Calculated properties

Formula & Symmetry & Case & Theory & Remark & Result \\
\hline
the gas-phase dissociative electron attachment e⁻ + AsMe → As + CH3⁻ & - & - & ωB97M-V//ωB97X-D3(BJ) & not checked against measurements & thermochemical threshold energy at 0 K 2.35 eV \\
hydroxylated monoclinic ZrO2(-111) surface (4.5 bridging OH/nm²) & - & surface O atom (bonded to H and Zr; accepting an H bond from O; 0.8 Å above the adsorbate-free surface's top heavy atom) beside intact adsorbed iPrOH, surface concentration Γ = 0.75 nm⁻² & PBEsol ΔSCF on r2SCAN+rVV10 geometries & its lab check passed, but had no case like this; a bond of the surface opens & core-level O 1s binding energy (from the vacuum level of the adsorbate-free surface, calibrated to one measured line) 535.89 eV; core-level O 1s binding-energy shift (relative to the substrate's own line) 1.06 eV \\
gaseous C2H3Cl & - & name: chloroethylene & ωB97M-V//ωB97X-D3(BJ) & the ion is at best metastable & C 2p share of the extra electron's orbital in the fragmented anion 79 %; H 1s share of the extra electron's orbital in the fragmented anion 11 %; C 2s share of the extra electron's orbital in the fragmented anion 7 %; root-mean-square radius of the extra electron's orbital in the fragmented anion 1.3 Å \\
clean W(110) & - & tetrakis(dimethylamido)molybdenum adsorbed on a full inhibitor layer of bis(dimethylamino)dimethylsilane (bound by SiMe2(NMe2)2 → SiC4H12N* + C2H6N*; 1.3 per nm²), less one molecule per cell,, A = 1.48 nm², P = 10 Pa & transition-state theory on r2SCAN+rVV10 & not checked against measurements; the inhibitors move aside, over an unknown barrier; with estimated vibrations & log10 of the equilibrium fractional coverage by the intact molecule, ignoring reactions (250 °C) 0.0 \\
copper & Fm-3m & lead as a solute on the (100) face, (9 -1 1) vicinal slab, no reconstruction, steps ∥ [011], terraces 11.4 Å across, 1 step-bound Pb adatom/7.6 Å of step & PBEsol & - & height above the unrelaxed step edge 0.34 Å; offset from the unrelaxed step edge towards the lower terrace 2.60 Å; shortest Pb-Cu distance 2.72 Å \\
CF3COOH on amorphous Al2O3 with 7.2 OH/nm² & - & molecularly adsorbed at 0.90 per nm² & HSE06-D3//r2SCAN+rVV10 & not checked against measurements; one small patch, and a learned potential made the glass; the surface is metastable, as it has a lower form; at best metastable, as a reacted form is lower in r2SCAN+rVV10 & adsorption energy (negative if bound) -1.27 eV \\
gaseous bis(acetylacetonato)platinum (Pt(acac)2) & - & Pt atom (bonded to 4 O), one molecule in free space & r2SCAN on r2SCAN+rVV10 geometries & - & Bader charge of Pt (ground state) 0.94 e; Bader charge of Pt (with the core hole, counting its charge) 1.14 e \\
gas-phase ionizing electron–CH3CCl3 collision yielding H + CCl3CH2⁺ + 2e with the ion in a rearranged structure & - & parent molecule: 1,1,1-trichloroethane & PBE0-D3(BJ)//ωB97X-D3(BJ) & - & thermochemical threshold energy at 0 K 11.80 eV \\